DFT results

When the (110) surface plane of VNiGa (I4mm, #107) (3.8 Å film) is calculated with PBEsol+DMFT, the largest lasting moment of a d shell in the paramagnet is 0.881 μB, the largest instantaneous moment of a d shell is 2.117 μB and the mass enhancement of the quasiparticles is 1.777. When Zr6FeSn2 (P-62m, #189) is calculated with LDA, the density of states within about 0.4 eV of the Fermi level is 1.065 states/eV per atom.